Task: estimate the DFT (r2SCAN) result for off-center C_Rh in Rh-Al compound RhAl (Pm-3m, No. 221) (remark: not checked against measurements).
Answer: formation energy above that of the most favorable C site, at the Rh-rich extreme where the formation energy of a native defect falls to zero 1.15 eV, formation energy above that of the most favorable C site, at the Al-rich extreme where the formation energy of a native defect falls to zero 0.00 eV and relative formation energy of C (most stable site = 0) at chemical potentials midway between the two limits 0.00 eV

Q: What does DFT-PBEsol give for a single Rh adatom on Rh(111) with Ni in a quarter of its top layer (remark: the same calculation in r2SCAN+rVV10 missed its lab check on metal adatoms; functionals disagree on its spin; the added element's arrangement is assumed)?
A: The adatom adsorption energy, E_ads = E(slab+atom) − E(slab) − E(atom) is -5.087 eV.

Q: What does HSE06-D3(BJ)//r²SCAN+rVV10 give for the reaction Hf(HCOO)3* + F* + HCOOH(g) → Hf(HCOO)4* + HF(g) at a top Hf atom (originally bonded to 5 F and 1 O) on amorphous HfO2 film surface carrying 6.7 fluorine atoms per nm² (1.19 nm² cell) (remark: not checked against measurements; a state may be metastable; one patch of a glass that a learned potential made; the surface is metastable, as it has a lower form)?
A: The ligand uptake energy (negative = exothermic) is 0.18 eV.

Q: What does ωB97X-D3(BJ) give for the reactant complex of the gas-phase oxidative addition Ru(tmm)(CO)2 + CH3CH2I → Ru(C2H5)(tmm)I(CO)2 (singlet; tmm: trimethylenemethane)?
A: The molar entropy at 298 K and 1 bar referenced to the isolated reactants is -173.3 J/(mol K) and the Σq_Hirshfeld (atoms of reactant 1) is -0.21 e.

Task: estimate the DFT (r2SCAN) result for a free-standing 0.24 nm thick (111) film of Ag (Fm-3m) (1 atomic layer, 300 K, current along [1-21]) (remark: not checked against measurements).
Answer: conductance per unit width in the ballistic limit 2.89 G₀/nm, ballistic Landauer conductance per cross-sectional area G/A 0.946 ×10¹⁵ S/m², ballistic conductance per area normalized to the bulk value 1.09 and ratio of electrical conductivity to that of the bulk for a common constant relaxation time 1.14

Q: What does hybrid DFT (HSE06) give for Mg on Al's site next to interstitial H in theta-Al2O3 (C2/m) (in its lowest form at each charge) (remark: the supercell may bias an open shell's anisotropy; not checked against measurements)?
A: The formation energy change ΔE_form at the VBM for defect charge +1 and a -1.5% hydrostatic change in cell volume is 151 meV, the formation energy change ΔE_form at the VBM for defect charge +1 and a +1.5% hydrostatic change in cell volume is -152 meV, the ΔE_form (-2% biaxial strain, (001) plane, q = +1, E_F at VBM) is 373 meV, the ΔE_form (+2% biaxial strain, (001) plane, q = +1, E_F at VBM) is -354 meV, the ΔE_f (q = +1, E_F = E_VBM) at -1% strain under uniaxial stress along [100] is 65 meV and the ΔE_f (q = +1, E_F = E_VBM) at +1% strain under uniaxial stress along [100] is -63 meV.

Task: estimate the r²SCAN+rVV10 result for a free-standing (001) slab of antipolar orthorhombic (Pbca) ZrO2 with 4 cation layers (indexed on a 10.1 × 5.3 × 5.1 Å cell, bare) (remark: not checked against measurements).
Answer: parent bulk phase energy with the monoclinic (P21/c) bulk set to zero 21.0 meV per cation

Task: estimate the ωB97M-V//ωB97X-D3(BJ) result for the gas-phase protolysis WH2Cp2 + N2H4 → WH2(NH2NH)Cp + CpH (remark: this method missed its lab check on transition metals' reaction enthalpies).
Answer: enthalpy of reaction at 298 K 130.1 kJ mol⁻¹, ΔG of reaction at 100 °C and 1 bar 118.9 kJ mol⁻¹, ΔG of reaction at 200 °C and 1 bar 115.5 kJ mol⁻¹, ΔG of reaction at 300 °C and 1 bar 112.0 kJ mol⁻¹ and ΔG of reaction at 400 °C and 1 bar 108.5 kJ mol⁻¹